ordered In0.2Al0.8Sb [I-4, #82] by PET-OMAD-S (machine-learned potential) → energy of formation -0.11 eV/atom
WNbZrSnS8 [P-1] by r²SCAN+D3(BJ) → volume 21.8 Å³/atom
La2AuSi [Amm2] by HISS+SOC → volume 27.3 Å³/atom
ScBiSbInO6 [R3, #146] by HSE06 → calculated band gap 4.27 eV
Ba3As2O8 [R-3m, #166] by r²SCAN → lattice constant a 5.783 Å, lattice constant c 21.29 Å, density 5.573 g/cm³, mean distance to the nearest neighbour 1.914 Å; vs expt.: a = 5.753, c = 21.18 Å (trigonal), density = 5.612 g/cm³ (trigonal)
TlGa4AlSb6 [P3m1, #156] by GGA-PBEsol → calculated band gap 0.00 eV
CaZrBi2 [R-3m, #166], +2.4% [1-100] uniaxial strain by HSE06 → density of states within about 0.2 eV of the Fermi level 0.179 states/eV per atom, mean Fermi velocity 6.315 10⁵ m/s, energy relative to the unstrained cell 2.942 meV/atom, uniaxial stress, positive in tension 1.389 GPa
TiNbC [Cm, #8] by r²SCAN+SOC → density of states within about 0.4 eV of the Fermi level 0.645 states/eV per atom
MgLaCu2Zn2 [P-3m1, #164], fixed MgLaAu2Zn2 cell by GGA-PBEsol → density of states within about 0.2 eV of the Fermi level 0.679 states/eV per atom
Y2NiSi [Amm2, #38] by r²SCAN → energy of formation -0.67 eV/atom
Sr2Pd3 [Immm, #71] by GGA-PBEsol (remark: without LO-TO splitting) → top optical phonon 193 cm-1
V3W2Al [P4/mmm, #123] by GGA-PBEsol → resistivity times mean free path, ρλ (in the basal plane) 13.52 10⁻¹⁶ Ω m², resistivity times mean free path, ρλ (along c) 18.15 10⁻¹⁶ Ω m², Poisson's ratio (Hill average) 0.318, longitudinal speed of sound in a polycrystal 5.534 km/s, transverse speed of sound in a polycrystal 2.857 km/s, elastic Debye temperature 393.5 K